Simulation summary

Within DFT-PBEsol, MoV<sub>2</sub>TaO<sub>6</sub> (space group R3) (-1.6% biaxial strain parallel to (0001)) is found to have a mean density of states in a window of roughly ±0.2 eV centred on E<sub>F</sub> of 0.351 states/eV per atom, a spin polarization near E<sub>F</sub> of 39.10 %, a maximum spin magnetic moment on a single atom of 1.299 μB, an E(ε) − E(0) of 4.886 meV atom⁻¹ and a mean in-plane stress σ<sub>∥</sub> (positive = tensile) of -4.910 GPa.
Within DFT (LDA), Nb8Mn (space group I4/mmm) is found to have a mean density of states in a window of roughly ±0.2 eV centred on E<sub>F</sub> of 1.193 states/eV per atom.
Within TM, In3GaO (space group Pm-3m) is found to have a mean density of states in a window of roughly ±0.2 eV centred on E<sub>F</sub> of 0.540 states/eV per atom.
Pt<sub>2</sub>Nb<sub>3</sub> (space group P6<sub>3</sub>/mmc) was studied in vdW-DF-C09, where its mean density of states in a window of roughly ±0.2 eV centred on E<sub>F</sub> equals 0.913 states/eV per atom.
AuCoVNb<sub>5</sub> (space group Pmm2) was studied in DFT-PBEsol, where its mean density of states in a window of roughly ±0.2 eV centred on E<sub>F</sub> equals 1.208 states/eV per atom.
Within DFT-HSE06, Sc2RePt3Si4 (space group P-4m2) (on the lattice of Y2RePt3Si4) is found to have a mean density of states in a window of roughly ±0.2 eV centred on E<sub>F</sub> of 0.306 states/eV per atom.
Within SCAN, WMoP2Sb2 (space group Cm) (-1.2% biaxial strain parallel to (001)) is found to have a mean density of states in a window of roughly ±0.2 eV centred on E<sub>F</sub> of 0.180 states/eV per atom.
Within DFT-r2SCAN, PtZrMg (space group P-62m) is found to have a mean density of states in a window of roughly ±0.2 eV centred on E<sub>F</sub> of 0.727 states/eV per atom, a modulus of rigidity (Hill average) of 34.42 GPa, a polycrystalline Young's modulus (Hill) of 94.87 GPa, an elastic modulus C<sub>11</sub> of 169.1 GPa, an elastic modulus C<sub>12</sub> of 102.4 GPa and an elastic modulus C<sub>13</sub> of 119.4 GPa.
Within MS0, VO2 (space group C2/m) (on the lattice of MnO2) is found to have a mean density of states in a window of roughly ±0.2 eV centred on E<sub>F</sub> of 0.236 states/eV per atom, a spin polarization near E<sub>F</sub> of 100 % and a maximum spin magnetic moment on a single atom of 1.314 μB.
Within HISS, PbGeSi (space group P-3m1) is found to have a mean density of states in a window of roughly ±0.2 eV centred on E<sub>F</sub> of 0.389 states/eV per atom.
Within DFT-r2SCAN, AgCu<sub>2</sub> (space group P6<sub>3</sub>/mmc) is found to have a mean density of states in a window of roughly ±0.2 eV centred on E<sub>F</sub> of 0.247 states/eV per atom.
Ni<sub>3</sub>IrSi<sub>2</sub> (space group P-6m2) was studied in DFT (LDA), where its mean density of states in a window of roughly ±0.2 eV centred on E<sub>F</sub> equals 0.556 states/eV per atom.
Pt<sub>2</sub>RhIr<sub>3</sub> (space group P3m1) was studied in DFT-r2SCAN, where its mean density of states in a window of roughly ±0.2 eV centred on E<sub>F</sub> equals 1.546 states/eV per atom.
Within SOGGA, CaZnIn (space group C2/m) is found to have a mean density of states in a window of roughly ±0.2 eV centred on E<sub>F</sub> of 0.401 states/eV per atom.
Within DFT-r2SCAN, VBaSe<sub>3</sub> (space group Pm-3m) is found to have a mean density of states in a window of roughly ±0.2 eV centred on E<sub>F</sub> of 1.056 states/eV per atom, a spin polarization near E<sub>F</sub> of 78.81 % and a maximum spin magnetic moment on a single atom of 1.591 μB.
Within AM05+U, Sn<sub>2</sub>ZnFeO<sub>6</sub> (space group R3) is found to have a mean density of states in a window of roughly ±0.2 eV centred on E<sub>F</sub> of 0.477 states/eV per atom, a spin polarization near E<sub>F</sub> of -95.41 % and a maximum spin magnetic moment on a single atom of 3.912 μB.
Ti<sub>2</sub>SiN (space group R-3m) (same cell size and shape as Ti<sub>2</sub>GeN) was studied in r²SCAN+SOC, where its mean density of states in a window of roughly ±0.2 eV centred on E<sub>F</sub> equals 0.697 states/eV per atom and its avg. Fermi velocity v<sub>F</sub> equals 3.959 10⁵ m/s.
Within DFT-r2SCAN, GaPd<sub>3</sub>Ca<sub>2</sub> (space group R-3m) is found to have a mean density of states in a window of roughly ±0.2 eV centred on E<sub>F</sub> of 0.397 states/eV per atom, a modulus of rigidity (Hill average) of 35.66 GPa, a polycrystalline Young's modulus (Hill) of 95.07 GPa, an elastic modulus C<sub>11</sub> of 159.3 GPa, an elastic modulus C<sub>12</sub> of 57.28 GPa and an elastic modulus C<sub>13</sub> of 63.16 GPa.
Within OFR2, NiGe (nickel germanide) (space group P2<sub>1</sub>3) (uniaxial ε_[111] = +2%, ε<sub>⊥</sub> = 0) (remark: doubtful: the average over energy may be far from the value at the Fermi level itself, and can even change the other way) is found to have a mean density of states in a window of roughly ±0.2 eV centred on E<sub>F</sub> of 0.427 states/eV per atom.
Cd5Cu (space group Pmmm) was studied in DFT-r2SCAN, where its mean density of states in a window of roughly ±0.2 eV centred on E<sub>F</sub> equals 0.273 states/eV per atom and its energy relative to the P4/mmm phase equals -10.52 meV atom⁻¹.
NbPt5Pd2 (space group I4/mmm) was studied in DFT-PBEsol, where its mean density of states in a window of roughly ±0.2 eV centred on E<sub>F</sub> equals 0.948 states/eV per atom.
Within LDA+SOC, RuN<sub>4</sub> (space group P-1) is found to have a mean density of states in a window of roughly ±0.2 eV centred on E<sub>F</sub> of 0.343 states/eV per atom.
Sc3Ni2Hg (space group P4/mmm) was studied in DFT-HSE06, where its mean density of states in a window of roughly ±0.2 eV centred on E<sub>F</sub> equals 0.532 states/eV per atom.
Within DFT-PBEsol, PtTi4Al5 (space group P4/m) (-1.2% uniaxial strain along [001]) is found to have a mean density of states in a window of roughly ±0.2 eV centred on E<sub>F</sub> of 0.618 states/eV per atom, an E(ε) − E(0) of 0.581 meV atom⁻¹ and an axial stress under uniaxial loading (tensile positive) of -0.796 GPa.
Within DFT-HSE06, Zn<sub>2</sub>Rh<sub>4</sub>TiGe (space group P4/mmm) is found to have a mean density of states in a window of roughly ±0.2 eV centred on E<sub>F</sub> of 0.199 states/eV per atom, a modulus of rigidity (Hill average) of 87.26 GPa, a polycrystalline Young's modulus (Hill) of 230.7 GPa, an elastic modulus C<sub>11</sub> of 333.9 GPa, an elastic modulus C<sub>12</sub> of 138.5 GPa and an elastic modulus C<sub>13</sub> of 177.6 GPa.
Within LDA (VWN), Al<sub>3</sub>CoW<sub>2</sub> (space group R-3m) (+1.5% biaxial strain parallel to (0001)) is found to have a mean density of states in a window of roughly ±0.2 eV centred on E<sub>F</sub> of 0.308 states/eV per atom.
Nb<sub>4</sub>Ta (space group C2/m) was studied in vdW-DF3-opt2, where its mean density of states in a window of roughly ±0.2 eV centred on E<sub>F</sub> equals 1.529 states/eV per atom.
InPt<sub>2</sub> (space group Fm-3m) (at 15 GPa) was studied in DFT-PBEsol, where its mean density of states in a window of roughly ±0.2 eV centred on E<sub>F</sub> equals 0.295 states/eV per atom, its avg. Fermi velocity v<sub>F</sub> equals 9.426 10⁵ m/s and its enthalpy relative to the P63/mmc phase equals 475.7 meV atom⁻¹.
Within DFT-HSE06, AlCu<sub>2</sub>Ta (space group P6<sub>3</sub>/mmc) is found to have a mean density of states in a window of roughly ±0.2 eV centred on E<sub>F</sub> of 0.181 states/eV per atom.
Within DFT-HSE06, CaAg2Si2 (space group I4/mmm) is found to have a mean density of states in a window of roughly ±0.2 eV centred on E<sub>F</sub> of 0.243 states/eV per atom.
Within DFT-r2SCAN, SrMg5Pb2O (space group Cm) is found to have a mean density of states in a window of roughly ±0.2 eV centred on E<sub>F</sub> of 0.227 states/eV per atom.
Within PBEsol+D3(BJ), BiIn<sub>2</sub>Cu<sub>3</sub> (space group Amm2) (at 5 GPa) is found to have a mean density of states in a window of roughly ±0.2 eV centred on E<sub>F</sub> of 0.320 states/eV per atom.